optB88-vdW//rev-vdW-DF2 gives the reaction Al(CH3CH(CH2)CH3)* + H* → Al* + CH3CH(CH3)CH3* on Al/Sc-terminated Al3Sc(111) (remark: this method puts whole depositions too far uphill) a ΔE of reaction with adsorbates at infinite separation of 0.12 eV.
optB88-vdW//rev-vdW-DF2 predicts that the surface reaction CH2OH_ads → CH2_ads + OH_ads at the Al-terminated (001) surface of θ-CuAl2 (remark: the same calculation in rev-vdW-DF2 missed its lab check) has an activation energy (Ea) relative to the adsorbed reactant state of 0.48 eV.
r2SCAN+rVV10 predicts that Zn in place of Al at the 180° domain wall on (11-20) in wurtzite AlN (the armchair inversion boundary, charge -1, one defect per 107 Å² of wall, wall moving held flat) (remark: not checked against measurements) has a domain-wall propagation barrier in the absence of the defect, at equal wall area of 2.042 eV.
DFT-PBEsol predicts that non-crystalline RhSi (melt-quenched) (remark: not fully relaxed; a learned potential made the glass) has a g(EF) of 0.33 states/(eV atom) and an energy above the Pnma crystal of 0.222 eV/atom.